Computed values

- Co$_4$Ni (Immm), (100) biaxial strain, ε = +2.4%: LDA calculated band gap E$_g$ 0.0 eV